Fe on Ga's site near the interface of Al2O3 on GaN(0001) (3.4 Å into the GaN from interface 1, the Ga face, (0001), of GaN against Al2O3) was studied in TASK (remark: one site in one model; one charge is only metastable), where its defect transition level (+1/0) above E_V of GaN equals -0.20 eV.
O(As)–Si(Ga) in ZB gallium(III) arsenide (charge +1, spin 1/2, about C1 symmetry, nucleus: Ga with 4 As at 2.45 to 2.47 Å, 4.09 Å from the atom with the most spin) was studied in r²SCAN on HSE06 geometries (remark: this charge is never the stable one; the isotropic part lacks core polarization; in a test radical the isotropic part was over 25% off the all-electron value), where its Fermi contact term for ⁶⁹Ga equals 106 MHz and its axial hyperfine coupling constant b of ⁶⁹Ga (with A∥ = a + 2b) equals 5.06 MHz.
Within PBEsol on HSE06 geometries, B(Si)–Be(Si) in 4H-silicon carbide (4H polytype, charge 0, spin 1/2, on the hexagonal site of Si and the hexagonal site of Si, about C1 symmetry, nucleus: C with 1 Be at 1.82 Å and 3 Si at 1.86 to 1.87 Å, with the most spin) (remark: the cell is far too small for this state) is found to have an isotropic HFCC for ¹³C of 4.71 MHz, a ¹³C anisotropic hyperfine parameter b (A∥ = a + 2b) of 6.20 MHz and a N↑ − N↓ in the atom's Voronoi cell of 0.060 electrons.
An Au(Hf) center in HZO in Pc, no. 7 (overall spin moment 1 μB when the defect charge is 0, 0 μB when it is -1) was studied in r2SCAN meta-GGA (remark: the host also self-traps holes; such energies were too low in their lab check), where its vertical photoionization energy for hole emission from charge state 0 equals 1.96 eV.
The reaction NH3 → NH2* + H* (dissociative adsorption) on unpassivated Al(111) surface (slab model with a 1.10 nm² lateral cell) was studied in transition-state theory on r²SCAN+rVV10 (remark: this method missed its lab check on barriers), where its log rate (base 10, s⁻¹ per free site) with the gas at 1 Torr as the initial state, at 100 °C equals -3.2, its log rate (base 10, s⁻¹ per free site) with the gas at 1 Torr as the initial state, at 200 °C equals -1.9, its log rate (base 10, s⁻¹ per free site) with the gas at 1 Torr as the initial state, at 300 °C equals -1.1, its log rate (base 10, s⁻¹ per free site) with the gas at 1 Torr as the initial state, at 400 °C equals -0.4, its log k (base 10, s⁻¹) referenced to the adsorbed state, T = 100 °C equals -2.6 and its log k (base 10, s⁻¹) referenced to the adsorbed state, T = 200 °C equals 0.6.
The reaction (O)2GaMe* + H2O → (O)2Ga(OH)* + CH4 (co-reactant's ligand exchange; following O-H* + GaMe3 → O-GaMe2* + CH4 and then O-H* + O-GaMe2* → (O)2GaMe* + CH4; the grafted Ga is bonded to two O of the surface) on OH-terminated amorphous SiO₂ (4.1 OH nm⁻²) (simulation box cross-sectional area: 1.45 nm2) was studied in transition-state theory on rev-vdW-DF2//r²SCAN+rVV10 (remark: r2SCAN+rVV10 missed its lab check on barriers; one patch of a glass that a learned potential made), where its lg(r/s⁻¹) per vacant site for reaction from the gas phase at 200 °C and 1 Torr equals -4.4, its lg(r/s⁻¹) per vacant site for reaction from the gas phase at 300 °C and 1 Torr equals -3.2, its lg(r/s⁻¹) per vacant site for reaction from the gas phase at 400 °C and 1 Torr equals -2.3, its decadic logarithm of the unimolecular rate constant (s⁻¹) for reaction of the adsorbed complex at 100 °C equals -7.8, its decadic logarithm of the unimolecular rate constant (s⁻¹) for reaction of the adsorbed complex at 200 °C equals -3.4 and its decadic logarithm of the unimolecular rate constant (s⁻¹) for reaction of the adsorbed complex at 300 °C equals -0.5.
thermal ALD of W on W(110) from WOF4, then CH3CH2OH (doses: 10 Pa for 2 s then 100 Pa for 10 s, with 5 s purges) was studied in a mean-field microkinetic model on RPBE//rev-vdW-DF2 (worse than guessing on published processes) (remark: this model missed its lab check; saturation is unsure, as dense layers rebuild the surface; no growth of W, with solid WC favoured; that may be false, as this functional puts deposition too far uphill; not yet steady), where its net growth per cycle (GPC) of W at 400 °C equals -0.046 atoms/nm².
polar o-Hf₀.₅Zr₀.₅O₂ co-doped on the cation sublattice with Y (6.25%) and Ta (6.25%) (on a (001) polar-phase template at -2% epitaxial strain, in its own energetically favored orientation, one Hf₁₄Zr₁₄Y₂Ta₂O₆₄ quasirandom configuration) was studied in r²SCAN+rVV10 (remark: not checked against measurements), where its energy referenced to the polar Pca21 film equals -23.3 meV per formula unit.